DFT results

Task: estimate the r2SCAN+rVV10 result for the (10-14) surface of SiS2F12 (R-3).
Answer: E_surf 0.17 J/m²